| compound | symmetry | system | theory | remark | result | expt. |
|---|---|---|---|---|---|---|
| zinc-blende silicon carbide(110) surface | - | 9.3 Å film, hydrogen-capped | PBEsol+D3 | - | EA 3.19 eV | - |
| CuAu-ordered In0.5Ga0.5Sb | - | neutral Ga-on-In antisite, 32-atom cell, from the pure elements | DFT-PBE | doubtful: it includes the strain energy of another functional's geometry | formation energy E_f -0.41 eV | - |
| ordered In0.5Al0.5N | #156 | neutral Al vacancy, 36-atom cell | r2SCAN+D3(BJ) | - | total spin magnetic moment of the cell 3 μ_B; max. atomic spin moment ms 0.508 μ_B | - |
| MgH2WO5 | #2 | - | PET-OMAD-S (machine-learned potential) | - | Debye temperature ΘD from the average sound velocity 350.0 K | - |
| LaSi2NbO8(100) surface | #119 | 7.0 Å film | PBE0@PBE | - | EA 3.57 eV | - |
| β-zirconium diiodide | - | 2D form, 2 layers | HSE06@PBE | - | computed Eg^dir 0.841 eV | bulk ZrI2 (β (WTe2 type), Pmn21): band gap 0.1 eV (approximate, electrical) |
| BiSbSe2Te | #160 | 2D form, 1 layer | PBE+D3(BJ) | - | orientationally averaged effective hole mass (harmonic average) 0.469 m0 | - |
| bulk Janus 3R-MoSSe | - | 2D form, 2 layers | PBE+D3(BJ) | - | cleavage energy Ecl 0.62 J m⁻² | - |
| InAlPAs | P3m1 | (11-20) surface, 8.2 Å film | HSE06@PBE | - | computed Eg^dir 2.143 eV | - |
| stephanite (Ag5SbS4) | - | - | DFT (LDA) | doubtful: it includes the strain energy of another functional's geometry | enthalpy of formation -0.12 eV atom⁻¹ | - |
| MnFe2Co(010) surface | #44 | 8.1 Å film | DFT-PBE | - | N(E) within ~0.2 eV of EF 1.120 states/eV per atom; spin polarization around the Fermi energy 0.36 %; max. atomic spin moment ms 3.069 μ_B | - |
| rutile magnesium fluoride | - | neutral F vacancy, under -2.4% of biaxial strain in the (001) plane, 24-atom cell | DFT-PBEsol | - | total spin magnetic moment of the cell 1 μ_B; max. atomic spin moment ms 0.044 μ_B | - |